According to rev-vdW-DF2, *HfBr<sub>2</sub> + *H → *HfBr + *HBr on the mixed Hf/N-terminated HfN(100) surface (remark: a lower path, on which other bonds change too, may exist; freeing the products takes more than this barrier; a reactant or product has no intact minimum) has a Hf–Br distance in the transition state, breaking bond of 3.45 angstrom, a length of the forming Br-H bond in the transition state of 1.54 angstrom, a transition-state imaginary-mode wavenumber with immobile slab atoms, sign dropped of 51 cm-1, a net Bader charge on the adsorbate in the activated complex of -0.24 e and an E<sub>ZPE</sub>(TS) − E<sub>ZPE</sub>(IS) of -0.03 eV.
According to HSE06 (relaxed in HSE06), interstitial H in amorphous Sn-Zn oxide (Sn:Zn = 1:2) (mean over sites) (remark: a learned potential made the glass; not checked against measurements; leaves out levels buried in the valence band, so may be too shallow; some of its traps are shallow in r2SCAN, and may ionise in a larger cell) has an occupied single-particle defect level vs. conduction band minimum, q = -1, hydroxyl adjacent to two trapped electrons of -1.05 eV.
At the HISS level, Se on O's site in monoclinic ZrO2 (space group P21/c) (on the O site with 3 Zr neighbours at a mean 2.09 Å, net spin 1 μB at charge +1 and 0 μB at charge 0) (remark: it has rearranged away from the named sites; one charge is never the lowest (negative U); such values missed their lab check) shows a 0 K emission peak width (FWHM) for capture of a CBM electron by the +1 charge state of 0.57 eV.
At the BEEF-vdW on rev-vdW-DF2 geometries level, an ordered monolayer of the thiol C11H24S (R-SH → RS* + ½ H2, R = undecyl) on clean (110) facet of RuAl (2-molecule cell, 3.19 molecules/nm²) (remark: this kind of calculation missed its lab check; r2SCAN+rVV10's magnetism here may be an artefact; such changes were mostly too negative) shows a work function difference (coated minus uncoated) of -0.94 eV.